Simulation summary

Q: What does hybrid DFT (HSE06) give for an O atom (bonded to 3 Hf at 2.03 to 2.12 Å; 2.4 Å from the defect's centre; 3.2 Å into the amorphous HfO2 from the interface) at an O vacancy (charge 0; 5.5 Å into the amorphous HfO2 from the interface) in a stack of amorphous HfO2 on amorphous In3GaZn2O8 (remark: one small model of the interface)?
A: The q_IAO(O) in the ground state is -0.74 e.

Task: estimate the r²SCAN+rVV10//rev-vdW-DF2 result for CHC(O)CCHO(a) → CHCC(CH)O(a) + O(a) on the Ir(100) facet (remark: not checked against measurements).
Answer: ΔE_rxn (species adsorbed separately) 0.24 eV